Computed values

compound	symmetry	case	theory	remark	result
Cs2Ag2HfSe4	C222	Nb substituting for Hf, 1 in 4	HSE06	doubtful: it includes the strain energy of another functional's geometry	substitution energy 2.3 eV
MgHfRh4Zn2	P4/mmm	neutral Rh-on-Mg antisite, 32-atom cell	PBEsol	-	density of states within about 0.4 eV of the Fermi level 0.526 states/eV per atom
CoCrO4	Cmcm	(110) surface, 13.4 Å film	PBEsol	-	density of states within about 0.2 eV of the Fermi level 0.591 states/eV per atom; spin polarisation near the Fermi level 7.81 %
orthorhombic SrCu	Pnma	neutral copper vacancy defect (VCu) (site 2 of 2), 32 atoms per supercell	HISS	-	density of states within about 0.4 eV of the Fermi level 0.485 states/eV per atom
tetragonal Y₄Co₂Ni₆SiGe₇	I4̄2m	-	PBEsol	-	energy of formation -0.8 eV/atom
triclinic Co₆Ni₅	P1̄	-	r2SCAN	-	energy of formation 0.0 eV/atom
trigonal Hf₆FeSe₂	P31m	neutral hafnium vacancy defect (VHf) (14-fold site), 27 atoms per supercell	HSE06	-	density of states within about 0.4 eV of the Fermi level 0.466 states/eV per atom
tetragonal AuCuIn₄ (1 0 1) surface	P4/mmm	11.1 Å thick film	r²SCAN+D4	-	work function 4.2 eV
YRhBC	P4/nmm	N substituting for C, 1 in 8	r²SCAN+D3(BJ)-ATM	-	substitution energy -3.0 eV
tetragonal SrAuZn₃	I4mm	-	PBEsol	-	elastic constant C33 91.84 GPa; elastic constant C44 27.12 GPa; Poisson's ratio (Hill average) 0.362; longitudinal speed of sound in a polycrystal 3.407 km/s; transverse speed of sound in a polycrystal 1.583 km/s; elastic Debye temperature 195.1 K
Y2SiSe	R-3m	(10-10) surface, 3.5 Å film	r2SCAN	-	work function 4.0 eV
ε-FeSi-type nickel monosilicide	-	substitutional titanium on the nickel site (TiNi), substitution level 1/16	PBEsol	-	substitution energy -0.4 eV